Simulation summary

Formula & Space group & Method & Remark & Formation energy [eV per atom] \\
\hline
RbKNaP & P63mc & DFT-PBEsol & - & -0.3 \\
NbNiSi & Pnma & SevenNet-0 (machine-learned potential) & - & -0.7 \\
W4CoRhAl6 & P-3m1 & PET-OMat-S (machine-learned potential) & - & -0.3 \\
Co3Cu5 & P4mm & BLYP & doubtful: it includes the strain energy of another functional's geometry & 0.1 \\